When K3NaCr2Cl9 (space group P-3m1) is calculated with r2SCAN+U+rVV10 shifted to the HSE06 gap, the calculated energy difference ΔE (absorption onset minus band gap) is 0.02 eV, the photon energy hν at the 10 per micron onset of direct absorption is 0.68 eV, the direct contribution to the absorption coefficient at 589 nm is 2.4 per μm and the η_max of an ideal 0.5 μm thick solar cell (direct transitions only) is 14.0 %. We ran r2SCAN+U on K3Cr(OH)6 (space group R-3c) and found that its in-plane (ab) hole effective mass is 35 mₑ and its mh* (∥ c) is 48 mₑ. We ran r²SCAN on the 119Sn Mössbauer spectrum of YIrSn2 (space group Cmcm) and found that its isomer shift at Sn nuclei (CaSnO3 or SnO2 standard) is 1.72 mm/s, its quadrupole splitting ΔEQ of Sn is -1.14 mm/s, its EFG Vzz (Sn) is 13.3 ×10²¹ V/m² and its ηQ(Sn) is 0.47. When β-Cd3TeO6 is calculated with r²SCAN, the B/G is 2.97, the speed of longitudinal sound waves is 5.14 km s⁻¹, the S-wave velocity VS is 2.48 km s⁻¹, the average sound speed v_avg is 2.79 km s⁻¹, the T_Debye is 348 K and the minimum lattice thermal conductivity is 0.99 W/mK. When Ba(NH3)2Se2 (space group P-1) is calculated with r2SCAN+rVV10, the n(Se 4p) per atom summed over filled states is 4.7 and the occupied Se 4p band center relative to the valence band maximum is -1.94 eV. When Ni5AlTe2 (space group I4/mmm) is calculated with r2SCAN+rVV10, the worst-axis resistivity scaling figure of merit ρ0 × λ is 110 ×10⁻¹⁶ Ω m². When C14H12Ag2N8S2 (space group Aea2) is calculated with r2SCAN + SOC, the SOC-corrected r2SCAN band gap is 1.64 eV. When Ti2FeCoSb2 (space group R3m) is calculated with r²SCAN, the abs(m_spin) on Fe (SOC) is 1.85 μB and the total spin moment (SOC included) is 0.99 μB per formula unit. We ran r²SCAN on BaCa2Al (space group P4mm) and found that its Bader volume averaged over Ba sites is 36.7 Å^3, its Bader volume averaged over Ca sites is 35.2 Å^3 and its Bader volume averaged over Al sites is 49.2 Å^3. When Hf3TaB4 (space group Pm) is calculated with r²SCAN, the bare plasma frequency ωpl is 4.67 eV, the r.m.s. Fermi speed is 5.51 ×10⁵ m/s, the product of electrical resistivity ρ and carrier mean free path λ is 12.9 ×10⁻¹⁶ Ω m², the minimum plasma energy ħω_p is 3.50 eV, the highest plasma frequency ωp in any direction is 6.33 eV and the ρλ product along the best axis is 7.13 ×10⁻¹⁶ Ω m². We ran r²SCAN on CrFe2 (space group P-3m1) and found that its Bader volume averaged over Cr sites is 10.9 Å^3 and its Bader volume averaged over Fe sites is 11.7 Å^3. We ran r²SCAN on Co2AuTe4 (space group Fd-3m) and found that its nearest-neighbour bond length d(Co–Te) is 2.56 Å and its nearest-neighbour bond length d(Au–Te) is 2.67 Å.